Computed values

## Ag2 Au6 Ga2 Sb1 [Cm, No. 8]
PBEsol+D3(BJ) results
remark: doubtful: it includes the strain energy of another functional's geometry
Au8Ga2Sb–Ag8Ga2Sb mixing energy (C2/m endmembers as reference): -53.39 meV per atom